Calculated properties

optB88-vdW//rev-vdW-DF2 gives the reaction Cu(hfac)(vtms)* + H* → Cu(vtms)* + Hhfac* on Cu(111) (Hhfac: hexafluoroacetylacetone (enol), hfac: hexafluoroacetylacetonate, vtms: vinyltrimethylsilane, SiC5H12) (remark: the same calculation in rev-vdW-DF2 missed its lab check; the saddle is only one stage's, and another may be higher; DFT didn't follow the whole path) an ETS − EIS, with the reactants adsorbed separately as the initial state of 0.93 eV.
r2SCAN+rVV10//rev-vdW-DF2 predicts that the reaction Ni(dmap)2* + H* → Ni(dmap)* + Hdmap* on Al-terminated Ni2Al3(10-11) (Hdmap: 1-dimethylamino-2-propanol, dmap: 1-dimethylamino-2-propoxide) (remark: the same calculation in rev-vdW-DF2 missed its lab check; the barrier may be far too high, as the path may not begin at the reactant's lowest pose; an earlier saddle may be higher) has an ETS − EIS, with the reactants adsorbed separately as the initial state of 2.07 eV.
RPBE//rev-vdW-DF2 gives the reaction Ni(Me-amd)2* + H* → Ni(Me-amd)* + HMe-amd* on Al/Ni-terminated NiAl(110) precovered with 11.0 H per nm² (1.64 nm² cell, HMe-amd: N,N'-dimethylacetamidine, Me-amd: N,N'-dimethylacetamidinate) (remark: the barrier may be far too high, as the path may not begin at the reactant's lowest pose; the surface itself rearranges; the layer rearranges into a higher form than its reference, and a lower one may exist; the path's real top is probably higher; the barrier may be too low, as DFT didn't follow the whole path; a lower path may have been missed; only an estimate, as no saddle converged) an ETS − EIS, with the reactants adsorbed separately as the initial state of 2.01 eV.
rev-vdW-DF2 gives the reaction ZrHBr3* + H* → ZrBr3* + H2* on Al-terminated D023-ZrAl3(110) (remark: this method missed its lab check; only an estimate, as no saddle converged) an ETS − EIS, with the reactants adsorbed separately as the initial state of 1.44 eV.
r2SCAN+rVV10//rev-vdW-DF2 gives the reaction Si2H6* + Br* → SiH3SiH2* + HBr* on Si-terminated NbSi2(10-12) precovered with 6.5 Br per nm² (slab cell with a surface area of 1.53 nm²) (remark: the same calculation in rev-vdW-DF2 missed its lab check on clean surfaces' barriers; the surface itself rearranges; an adsorbed state may be short-lived; the barrier may be too high, as the path starts above the reactants' lowest state; the layer rearranges into a higher form than its reference, and a lower one may exist) an ETS − EIS, with the reactants adsorbed separately as the initial state of 2.29 eV.
optB88-vdW//rev-vdW-DF2 predicts that the reaction MoCp(CO)2(NO)* + O* → Mo(CO)2(NO)* + cyclo[CH(O)CHCHCHCH]* on Mo(110) precovered with 11.4 O per nm² (slab cell with a surface area of 1.75 nm²) (remark: the same calculation in rev-vdW-DF2 missed its lab check on clean surfaces' barriers; the layer rearranges into a higher form than its reference, and a lower one may exist; the layer rearranges into a lower form than its reference; the layer has a lower arrangement that the search missed; the path's real top is probably higher; only an estimate, as no saddle converged) has an ETS − EIS, with the reactants adsorbed separately as the initial state of 3.96 eV.
optB88-vdW//rev-vdW-DF2 predicts that CHCHO* + O* → CHCO* + OH* on Ir(100) (remark: the same calculation in rev-vdW-DF2 missed its lab check; a much lower path may exist) has an ETS − EIS, with the reactants adsorbed separately as the initial state of 1.46 eV.
rev-vdW-DF2 gives H2* + O* → OH* + H* on an Si-terminated Mo5Si3(110) slab (remark: this method missed its lab check; DFT didn't follow the whole path) an ETS − EIS, with the reactants adsorbed separately as the initial state of 0.90 eV.
optB88-vdW//rev-vdW-DF2 gives the reaction Rh(CH2CHCHCH2)(Cp)* + O* → Rh(Cp)* + CH2CHCHCH2O* on Rh(211) precovered with 7.9 O per nm² (slab cell with a surface area of 1.78 nm²) (remark: the same calculation in rev-vdW-DF2 missed its lab check on clean surfaces' barriers; the layer rearranges into a higher form than its reference, and a lower one may exist) an ETS − EIS, with the reactants adsorbed separately as the initial state of 2.10 eV.
rev-vdW-DF2 predicts that the reaction WH2Cp2* + O* → WH2(cyclo[CCHCHCHCH])(Cp)* + OH* on W(110) (remark: this method missed its lab check; an adsorbate's ring lies on the surface, and has nearly left its metal) has an ETS − EIS, with the reactants adsorbed separately as the initial state of 1.52 eV.
r2SCAN+rVV10//rev-vdW-DF2 gives the conversion of adsorbed H2 and I into adsorbed HI and H on Si-terminated HfSi(210) (axes b < c < a) (remark: the same calculation in rev-vdW-DF2 missed its lab check) an ETS − EIS, with the reactants adsorbed separately as the initial state of 1.52 eV.
r2SCAN+rVV10//rev-vdW-DF2 gives the reaction MoBr4* + SiI3* → MoBr3* + SiBrI3* on Si-terminated hexagonal MoSi2(10-11) (remark: the same calculation in rev-vdW-DF2 missed its lab check; the surface itself rearranges; an adsorbate has partly split; close to its periodic image, so may depend on the cell's size; the path's real top is probably higher; only an estimate, as no saddle converged; further bonds break past the saddle) an ETS − EIS, with the reactants adsorbed separately as the initial state of 1.13 eV.
r2SCAN+rVV10//rev-vdW-DF2 gives AlCl2* + CuCl* → AlCl3* + Cu* on Al/Cu-terminated η2-CuAl(001) (b < c < a setting) (remark: the same calculation in rev-vdW-DF2 missed its lab check; the saddle is only one stage's, and another may be higher; DFT didn't follow the whole path) an ETS − EIS, with the reactants adsorbed separately as the initial state of 0.35 eV.
r2SCAN+rVV10//rev-vdW-DF2 predicts that the reaction RuCp2* + H* → Ru(Cp)* + CpH* on Al/Ru-terminated RuAl(110) (remark: the same calculation in rev-vdW-DF2 missed its lab check; the path may rise further; a lower path, on which other bonds change too, may exist; only an estimate, as no saddle converged; the slab's lower magnetic state isn't used) has an ETS − EIS, with the reactants adsorbed separately as the initial state of 1.07 eV.
rev-vdW-DF2 predicts that the reaction Ru(tmm)(CO)3* + O* → Ru(CO)3* + CH2C(CH2)CH2O* on Ru(10-15) precovered with 8.9 O per nm² (1.69 nm² cell, tmm: trimethylenemethane) (remark: this method missed its lab check on clean surfaces' barriers; the layer rearranges into a higher form than its reference, and a lower one may exist; an adsorbed state may be short-lived; the layer rearranges into a lower form than its reference; the layer has a lower arrangement that the search missed; the barrier may be far too high, as the path may not begin at the reactant's lowest pose; the search may have missed a lower arrangement of the layer; the barrier may be too low, as DFT didn't follow the whole path; DFT didn't follow the whole path) has an ETS − EIS, with the reactants adsorbed separately as the initial state of 2.19 eV.
optB88-vdW//rev-vdW-DF2 gives NH3* + O* → NH2* + OH* on Pt(111) (remark: the same calculation in rev-vdW-DF2 missed its lab check; the saddle is mainly another motion than the bond's breaking) an ETS − EIS, with the reactants adsorbed separately as the initial state of 1.83 eV.
r2SCAN+rVV10//rev-vdW-DF2 predicts that the reaction H2* + Cl* → HCl* + H* on Ru/Si-terminated CsCl-type RuSi(110) precovered with 8.2 Cl per nm² (slab cell with a surface area of 0.97 nm²) (remark: the same calculation in rev-vdW-DF2 missed its lab check on clean surfaces' barriers; the layer rearranges into a higher form than its reference, and a lower one may exist; the surface itself rearranges; the layer has a lower arrangement that the search missed; the search may have missed a lower arrangement of the layer) has an ETS − EIS, with the reactants adsorbed separately as the initial state of 1.12 eV.
rev-vdW-DF2 predicts that the reaction H2O* + O* → 2 OH* on Al/Rh-terminated RhAl(110) precovered with 8.9 O per nm² (1.01 nm² cell) (remark: this method missed its lab check on clean surfaces' barriers; the surface itself rearranges; the layer rearranges into a higher form than its reference, and a lower one may exist; may include a further rebuilding of the surface) has an ETS − EIS, with the reactants adsorbed separately as the initial state of 0.32 eV, a reverse Ea relative to isolated adsorbed products of 0.87 eV and a transition-state destabilization relative to the clean surface, both energies referenced to the gas (positive = less stable) of -0.34 eV.
RPBE//rev-vdW-DF2 gives the surface reaction Hf(CH3O)* + H* = Hf* + CH3OH* on the Hf/N-terminated (100) facet of HfN (remark: the saddle is only one stage's, and another may be higher; DFT didn't follow the whole path) an ETS − EIS, with the reactants adsorbed separately as the initial state of 2.76 eV.
optB88-vdW//rev-vdW-DF2 gives the surface reaction NH* + O* → OH* + N* on the Co/Si-terminated CoSi2(110) surface (remark: the same calculation in rev-vdW-DF2 missed its lab check; the top lies below the separated reactants or products) an ETS − EIS, with the reactants adsorbed separately as the initial state of 1.43 eV.
rev-vdW-DF2 predicts that the reaction Ti(CH3)2Cp2* + H* → Ti(CH3)2(Cp)* + CpH* on Si/Ti-terminated Ti5Si3(0001) (remark: this method missed its lab check; the program warned about an electronic state; a much lower path may exist; only an estimate, as no saddle converged) has an ETS − EIS, with the reactants adsorbed separately as the initial state of 1.94 eV.
optB88-vdW//rev-vdW-DF2 predicts that ZrF2* + H* → ZrF* + HF* on the Si-terminated (021) surface of ZrSi2, indexed with axes c < a < b (remark: the same calculation in rev-vdW-DF2 missed its lab check; the saddle is only one stage's, and another may be higher; DFT didn't follow the whole path) has an ETS − EIS, with the reactants adsorbed separately as the initial state of 2.11 eV.
RPBE//rev-vdW-DF2 gives the surface step WCl6* + Si* → WCl5* + SiCl* on the Si-terminated tetragonal WSi2(112) surface carrying 14.5 preadsorbed Si per nm² (slab cell with a surface area of 1.24 nm²) (remark: the layer rearranges into a lower form than its reference; an adsorbed state may be short-lived; the surface itself rearranges; the search may have missed a lower arrangement of the layer) an ETS − EIS, with the reactants adsorbed separately as the initial state of 1.12 eV.
RPBE//rev-vdW-DF2 gives the reaction Cu(P(CH3)3)(acac)* + H* → Cu(P(CH3)3)* + Hacac* on Al-terminated θ-CuAl2(001) precovered with 16.4 H per nm² (1.83 nm² cell, Hacac: acetylacetone (enol), acac: acetylacetonate) (remark: the surface itself rearranges; a bond is so stretched that an adsorbate may be little more than its pieces; the layer rearranges into a higher form than its reference, and a lower one may exist; an adsorbed state may be short-lived; it may split as it lands; the barrier may be far too high, as the path may not begin at the reactant's lowest pose; may include a further rebuilding of the surface; only an estimate, as no saddle converged) an ETS − EIS, with the reactants adsorbed separately as the initial state of 1.83 eV.